TaMo3S5Se3 (space group P3m1); PET-OMat-S+D3(BJ) (machine-learned potential); volume: 19 Å³/atom
WMoO6 (space group Pmc21), +1.5% biaxial strain in the (001) plane; rev-vdW-DF2; electron effective mass: 0.99 m_e
ZnIn2S4, sheet, +2.4% biaxial strain in its plane; r²SCAN; calculated band gap: 0.0 eV
Ga2PAs (space group R-3m), on the lattice of Al2PAs; GGA-PBEsol; mean distance to the nearest neighbour: 2.543 Å; mean distance from the Ga site to its 6 nearest neighbours: 2.575 Å
perovskite KNiF3 (space group Pm-3m), +1.6% biaxial strain in the (001) plane; RPBE (remark: doubtful); energy relative to the unstrained cell: 2.798 meV/atom; mean in-plane stress, positive in tension: 1.834 GPa
Sc3BN4 (space group P21/m); GGA-PBEsol; volume: 11 Å³/atom
CaCd2As2 (space group P-3m1), -1% biaxial strain in the (0001) plane; SevenNet-0 (machine-learned potential); energy relative to the unstrained cell: 1.321 meV/atom; mean in-plane stress, positive in tension: -0.841 GPa
Ga3PAs2 (space group Imm2); GGA-PBEsol; lowest optical phonon at the zone centre (negative if imaginary): 75.84 cm⁻¹